First-principles data

| formula | symmetry | case | theory | remark | result | experimental value |
|---|---|---|---|---|---|---|
| ordered AuAl$_{0.5}$Ga$_{0.5}$O$_{2}$ | R$\bar{3}$m | - | r2SCAN | - | Hill shear modulus 68.02 GPa; VRH Young's modulus 182.0 GPa; single-crystal elastic constant C11 294.6 GPa; single-crystal elastic constant C12 105.4 GPa; single-crystal elastic constant C13 108.1 GPa | - |
| Pb$_{3}$CdSnTe$_{5}$ | R3m | R3m configuration, 29% heteroatomic pairs | HSE06 | - | calculated VBM–CBM gap 0.74 eV | - |
| ordered ZnS$_{0.4}$Se$_{0.4}$Te$_{0.2}$ | C2/m | - | PBEsol | - | density of states within about 0.2 eV of the Fermi energy 0.127 states/eV per atom | - |
| KYZnCl$_{6}$ | P312 | - | PBEsol | without LO-TO splitting | top zone-centre optical mode 269 cm^-1 | - |
| In$_{3}$Al$_{2}$B$_{3}$P$_{8}$ | P222 | ε$_{biax}$ = -1% in the (010) plane | M08-HX | - | calculated VBM–CBM gap 3.03 eV | - |
| PNO$_{2}$F$_{6}$ | C2/m | under 1 GPa | G0W0+BSE | - | binding energy E$_{bind}$ of the lowest momentum-direct exciton 3.175 eV; excitation energy of the lowest-lying bright excitonic state 7.607 eV; n$_{BSE}$(589 nm) 1.386 | - |
| LaCu$_{6}$As$_{2}$ | P4/mmm | - | PBEsol | - | density of states within about 0.2 eV of the Fermi energy 0.364 states/eV per atom | - |
| ScTiCu | P$\bar{6}$2m | - | BEEF-vdW | - | net magnetic moment μ 0.23 Bohr magnetons per atom | - |
| Ag$_{2}$HgGeTe$_{2}$S$_{2}$ | C2 | - | r2SCAN | - | ΔH$_{f}$ -0.19 eV per atom | - |
| TaSe5 | Cmcm | +1% biaxial strain in the (100) plane | HSEsol | - | calculated VBM–CBM gap 0.00 eV | - |
| Sr5Bi2OSe | P4/mmm | - | r2SCAN | - | bulk modulus 41 GPa | - |
| ordered Cd$_{0.25}$Hg$_{0.75}$S | R3m | -2.4% axial strain in the [11$\bar{2}$0] direction | SevenNet-l3i5+D3(BJ) (machine-learned potential) | - | V/N 25.7 Å³ per atom | - |
| CrNb2AlC3 | R3m | on the lattice of TiNb2AlC3 | OFR2 | - | net magnetic moment μ 0.15 Bohr magnetons per atom | - |
| Ti | Pm$\bar{3}$n | - | AM05 | - | density of states within about 0.2 eV of the Fermi energy 2.390 states/eV per atom; near-E$_{F}$ spin polarization -21.88 %; largest atomic spin magnetic moment 0.381 μ_B | - |
| V5Cr3 | P4/mmm | - | r2SCAN | - | lattice constant a 2.911 Å; lattice parameter c 11.73 Å; ρ$_{calc}$ 6.860 g/cm3; mean nearest-neighbor separation 2.492 Å; shortest V nearest-neighbour distance 2.480 Å; maximum distance from V to its first-shell neighbors 3.017 Å | - |
| Zn$_{2}$As$_{2}$O$_{7}$ | P$\bar{1}$ | - | PBE0-1/3 | - | calculated minimum direct band gap 5.990 eV; median optical transition energy E$_{med}$ 13.49 eV | - |
| Sr$_{2}$IrPtGa$_{4}$ | Amm2 | - | PET-MAD-S 1.6 (machine-learned potential) | - | ΔH$_{f}$ -0.74 eV per atom | - |
| BiTe$_{2}$Cl$_{4}$ | P$\bar{1}$ | - | HSE06+D3 | - | calculated VBM–CBM gap 1.81 eV | - |
| Ti$_{2}$PtAl$_{3}$ | Cmmm | - | EAM (force field) | doubtful: it relaxed to a cell whose proportions differ from the given one's by over 8%; without LO-TO splitting | top zone-centre optical mode 297 cm^-1 | - |
| YAu2Zn5 | Immm | - | r2SCAN | - | maximum distance from Au to its first-shell neighbors 2.689 Å | - |
| RbBr$_{3}$ | R$\bar{3}$m | keeping the KBr$_{3}$ lattice | TM | - | calculated minimum direct band gap 2.582 eV | - |
| TiRuAs | P-62m | on the lattice of TiFeAs | LDA | - | density of states within about 0.2 eV of the Fermi energy 0.695 states/eV per atom | - |
| Sn$_{4}$SiCGe$_{4}$ | P1 | under 2 GPa | r2SCAN | - | lattice constant a 5.735 Å; b-axis lattice constant 6.927 Å; lattice parameter c 7.003 Å; ρ$_{calc}$ 5.744 g/cm3; mean nearest-neighbor separation 2.287 Å; shortest C nearest-neighbour distance 1.887 Å | - |
| UBi$_{2}$O$_{6}$ | P$\bar{3}$m1 | - | PBEsol | - | ε(0) 41.5 | - |
| monoclinic CBr4 | C2/c | at 6 GPa | r2SCAN+D3(BJ) | - | calculated VBM–CBM gap 2.60 eV | - |
| C$_{6}$At$_{6}$ | P2$_{1}$/c | - | rVV10 | - | bulk modulus 24 GPa | - |
| Bi$_{6}$S$_{2}$Te$_{7}$ | C2/m | - | MACE-MPA-0+D3(BJ) (machine-learned potential) | - | Hill shear modulus 16.64 GPa; VRH Young's modulus 43.33 GPa; ν$_{VRH}$ 0.302 | - |
| ordered Hg$_{0.5}$Zn$_{0.5}$Se | Cm | -0.75% axial strain in the [11$\bar{2}$0] direction | r2SCAN | - | V/N 26.0 Å³ per atom | - |
| YNiO$_{2}$ | P4/mmm | keeping the LaNiO$_{2}$ lattice | MACE-MPA-0 (machine-learned potential) | - | bulk modulus 51 GPa | - |
| MnSn$_{2}$ | I4/mcm | +2.4% axial strain in the [001] direction | v2-sregTM | - | net magnetic moment μ 0.74 Bohr magnetons per atom | - |
| Cr3Si-type Mo$_{3}$Si | - | ε$_{biax}$ = +3% in the (001) plane | PBEsol | - | 589 nm reflectivity 57.47 %; 589 nm refractive index 4.139; 193 nm refractive index 1.585; extinction coefficient at 193 nm 2.643 | - |
| PtCu$_{3}$ | Pm$\bar{3}$m | under biaxial strain of +2% in the (110) plane, other dimensions fixed | HSE06 | - | calculated VBM–CBM gap 0.00 eV | unstrained PtCu3 (ordered L1_2, Pm-3m): band gap = 0 eV (metallic, no gap) |